Formula; System; Functional; Remark; Reaction energy of the ligand uptake step [eV]
fluorinated bixbyite Y2O3(111) with 3.1 F/nm²; reaction Y(HCOO)2* + F* + HCOOH(g) → Y(HCOO)3* + HF(g) at a top Y atom (originally bonded to 3 O and 3 F), cell area 1.94 nm²; r²SCAN+rVV10; "not checked against measurements; a state may be metastable"; 0.14
CaF2(111); reaction Ca* + pyridine(g) → Ca(py)* (py = pyridine) at a top Ca atom (originally bonded to 7 F), cell area 1.52 nm²; r²SCAN+rVV10; not checked against measurements; -0.69
GaF3(01-12) with a single extra GaF3 formula unit; reaction Ga(NMe2)* + F* + Ga(NMe2)3(g) → Ga(NMe2)2* + GaF(NMe2)2(g) at the added Ga atom (originally bonded to 6 F), cell area 2.01 nm²; r²SCAN+rVV10; "not checked against measurements; a state may be metastable"; -1.00
clean α-Al2O3(0001); reaction AlCl3(PEt3)* + PEt3(g) → AlCl3(PEt3)2* at a top Al atom (originally bonded to 3 O), cell area 1.37 nm²; rev-vdW-DF2//r²SCAN+rVV10; "not checked against measurements; a state may be metastable; crowded by its periodic images"; -0.43